cubic indium(III) phosphide [F-43m], phosphorus self-interstitial, charge -1, atom: P with 1 P at 2.18 Å and 2 In at 2.46 to 2.50 Å, part of the defect / HSE06 ΔSCF on r2SCAN geometries (remark: such values missed their lab check, which had only other elements; one k-point can split like atoms by about 0.3 eV) / core-level P 2p binding-energy shift (relative to the perfect crystal) -1.13 eV
4H-carborundum, oxygen interstitial complexed with phosphorus incorporated on the silicon sublattice, 4H polytype, charge -1, on the Si site with 4 C at 1.88 to 1.89 Å, atom: P with 1 O at 1.77 Å and 4 C at 1.88 to 1.92 Å, part of the defect / HSE06 ΔSCF on r2SCAN geometries (remark: such values missed their lab check, which had only other elements) / core-level P 2p binding-energy shift (relative to P on Si's site at charge +1) -0.94 eV